With GW (G0W0@PBE), we obtain for GeSi₃ [R3m] a computed direct band gap of 1.795 eV.
With TPSS, we obtain for Zr₂Nb₃C₂N₃ [R3m] (at 6 gigapascals) a mean density of states in a window of roughly ±0.2 eV centred on E_F of 0.332 states/eV per atom.
With r2SCAN, we obtain for HfZr₂GeO₈ [Amm2] (at 4.5 gigapascals) a unit cell dimension a of 3.560 Å, a lattice constant b of 6.850 Å, a unit cell dimension c of 10.53 Å, a density ρ of 7.261 g cm⁻³, a mean nearest-neighbour (NN) spacing of 1.954 Å and a shortest center-to-vertex distance in the Zr coordination polyhedron of 1.920 Å.
With LDA, we obtain for TlInP2 [P4/mmm] an enthalpy of formation of 0.20 eV per atom.
With PBE, we obtain for cesium manganese iron sulfide (Cs₂MnFeS₄) [Imm2] (-1% (001) biaxial strain) (remark: not the ground state; doubtful) a mean density of states in a window of roughly ±0.2 eV centred on E_F of 0.312 states/eV per atom and a spin polarisation in the vicinity of the Fermi level of 9.42 %.
With PBE, we obtain for strontium barium zirconium oxide (SrBaZr₂O₆) [Amm2] an enthalpy of formation of -3.30 eV per atom.
Calculations on Ir₆GeSi₂ [P6̄] with PET-OMAD-S (machine-learned potential) yield a Voigt–Reuss–Hill shear modulus of 39.60 GPa, an isotropic Young's modulus in the Voigt–Reuss–Hill (VRH) scheme of 112.9 GPa, a C11 of 309.0 GPa, a C12 of 290.1 GPa, a C13 of 185.1 GPa and a C33 of 333.6 GPa.
With PBE+D3(BJ), we obtain for ZrTe2 [P-3m1] (+2% biaxial strain in the (0001) plane, other dimensions held) a mean density of states in a window of roughly ±0.2 eV centred on E_F of 0.317 states/eV per atom, an avg. Fermi velocity v_F of 4.838 10⁵ m/s, a total energy per atom referenced to zero strain of 5.533 meV/atom and a mean in-plane stress (negative in compression) of 1.668 GPa.
With PBEsol, we obtain for SiO₂ [C222₁] ((001) in-plane biaxial strain of +2%, no out-of-plane cell relaxation) a total energy per atom referenced to zero strain of 2.425 meV/atom and a mean in-plane stress (negative in compression) of 1.356 GPa.
With PBE, we obtain for lanthanum yttrium aluminum oxide (La₂YAl₃O₉) [Cmmm] a hole effective mass (harmonic mean over directions) of 0.854 mₑ.
With PBEsol, we obtain for L12 ScIr3 [Pm-3m] a density ρ of 17.41 g cm⁻³, a mean nearest-neighbour (NN) spacing of 2.757 Å, a unit cell dimension a of 3.899 Å and an average distance from the Ir site to its 12 nearest neighbors of 2.757 Å.
Calculations on zirconium aluminum indium nitride (Zr₄AlInN₂) [P6̄m2] with PET-OMAD-S (machine-learned potential) yield a lowest optical-branch frequency at the BZ center (negative for an imaginary mode) of 66.76 cm-1.
With PBE, we obtain for CuPt-ordered InGaSb₂ (-1.2% uniaxial deformation along [0001]) a total energy per atom referenced to zero strain of 1.075 meV/atom and a σ_uniaxial (tensile > 0) of -0.828 GPa.
Calculations on a sheet of Hf2TaSe6 (+0.8% biaxial strain in its plane) with PBE yield a mean nearest-neighbour (NN) spacing of 2.649 Å, a separation of the outermost nuclei along the surface normal of 3.217 Å, a shortest center-to-vertex distance in the Se coordination polyhedron of 2.622 Å and a largest Se–ligand distance in the first coordination shell of 2.696 Å.
With LDA, we obtain for WMo₃SeTe₇ [Pm] a mean density of states in a window of roughly ±0.4 eV centred on E_F of 0.342 states/eV per atom.
With MACE-MPA-0 (machine-learned potential), we obtain for gallium aluminum nitride (GaAl₃N₄) [Pm] (Pm chemical order, 42% hetero-pairs) a relative energy taking the Pmc21 atomic ordering with 42% unlike-species pairs as zero of 0.703 meV/atom.